| formula | symmetry | theory | energy of formation [eV per atom] |
|---|---|---|---|
| NbTaHfC<sub>3</sub> | P3m1 | PBEsol | -0.8 |
| MgLi<sub>2</sub>GeO<sub>4</sub> | C2/m | PBEsol | -2.2 |